First-principles data

- Cd2AuZn3 (R-3m): PBEsol density of states within about 0.2 eV of the Fermi level 0.250 states/eV per atom
- Ca₂PdAu₃In₂ (P3m1), +2% (0001) biaxial strain: rev-vdW-DF2 density of states within about 0.2 eV of the Fermi level 0.475 states/eV per atom
- CaOsPtSi2 (I-4m2): r2SCAN+rVV10 density of states within about 0.2 eV of the Fermi level 0.282 states/eV per atom
- Ta₃TiW₂C₃ (P3m1): LDA density of states within about 0.2 eV of the Fermi level 0.492 states/eV per atom
- MoMn3Se4 (P-43m), on the lattice of MoMn3Te4: SOGGA (remark: doubtful) density of states within about 0.2 eV of the Fermi level 0.668 states/eV per atom, spin polarisation near the Fermi level -79.04 %, largest spin moment on one atom 3.697 μB
- 3R-NbS₂ (R3m), ε_[112̄0] = +3%, uniaxial: rev-vdW-DF2 (remark: doubtful: the average over energy may be far from the value at the Fermi level itself, and can even change the other way) density of states within about 0.2 eV of the Fermi level 0.938 states/eV per atom
- TiS₂ (P4₂/mnm): LDA density of states within about 0.2 eV of the Fermi level 0.145 states/eV per atom
- Co2Ag3Al3 (P4/mmm), at 10 GPa: HSEsol density of states within about 0.2 eV of the Fermi level 0.257 states/eV per atom, spin polarisation near the Fermi level -13.82 %, largest spin moment on one atom 1.457 μB
- VSe (P6₃/mmc): LDA (VWN) (remark: not the ground state) density of states within about 0.2 eV of the Fermi level 1.192 states/eV per atom, mean Fermi velocity 2.101 10⁵ m/s, spin polarisation near the Fermi level 63.50 %, largest spin moment on one atom 2.124 μB
- HfZnBi (I4/mmm): r2SCAN-L density of states within about 0.2 eV of the Fermi level 0.463 states/eV per atom
- Cu2CdPbTe4 (I-42m): PBEsol+D3 density of states within about 0.2 eV of the Fermi level 0.257 states/eV per atom
- Ti4MoSi3 (Cmmm), at 2 GPa: r2SCAN-L density of states within about 0.2 eV of the Fermi level 0.864 states/eV per atom
- Sr₂CoPd₃Al₄ (P4̄m2): PBEsol+SOC density of states within about 0.2 eV of the Fermi level 0.590 states/eV per atom, largest spin moment on one atom 0.466 μB, largest orbital moment on one atom, in size 0.027 μB
- W₄CoAl₃ (Cm): HSE06 density of states within about 0.2 eV of the Fermi level 0.328 states/eV per atom, spin polarisation near the Fermi level -0.13 %, largest spin moment on one atom 1.998 μB
- Re₃SSe₅ (Cm): rev-vdW-DF2 density of states within about 0.2 eV of the Fermi level 0.477 states/eV per atom
- inverse Heusler Ti2FeGa (F-43m): LDA (VWN) density of states within about 0.2 eV of the Fermi level 1.665 states/eV per atom, mean Fermi velocity 1.522 10⁵ m/s
- Fe₂Co₅Zn (I4/mmm): HSE06 density of states within about 0.2 eV of the Fermi level 0.225 states/eV per atom, spin polarisation near the Fermi level -1.45 %, largest spin moment on one atom 3.211 μB
- VCu₂Ge (I4/mmm), ε_[110] = +2%, uniaxial: r2SCAN density of states within about 0.2 eV of the Fermi level 0.803 states/eV per atom, mean Fermi velocity 3.590 10⁵ m/s, energy relative to the unstrained cell 3.595 meV/atom, uniaxial stress, positive in tension 4.511 GPa
- VIr4Ni3 (I4/mmm): HSEsol density of states within about 0.2 eV of the Fermi level 0.597 states/eV per atom
- LaAuZn₂Si (Imm2), ε_[100] = +2.4%, uniaxial: PBEsol density of states within about 0.2 eV of the Fermi level 0.364 states/eV per atom, energy relative to the unstrained cell 3.429 meV/atom, uniaxial stress, positive in tension 2.542 GPa
- Nb3Zr2W3 (Immm): PBEsol density of states within about 0.2 eV of the Fermi level 1.080 states/eV per atom
- PoCl₂ (P4/mmm), relaxed from P4/mmm: LDA density of states within about 0.2 eV of the Fermi level 0.516 states/eV per atom, mean Fermi velocity 8.055 10⁵ m/s, elastic constant C11 97.80 GPa, elastic constant C12 14.81 GPa, elastic constant C13 40.17 GPa, elastic constant C33 90.53 GPa
- Ca2MgNi4Al3 (P-4m2): TASK density of states within about 0.2 eV of the Fermi level 0.464 states/eV per atom
- MgLa₃S (Pmmm): r2SCAN density of states within about 0.2 eV of the Fermi level 0.891 states/eV per atom, shear modulus (Hill average) 15.24 GPa, Young's modulus (Hill average) 39.34 GPa, longitudinal speed of sound in a polycrystal 3.305 km/s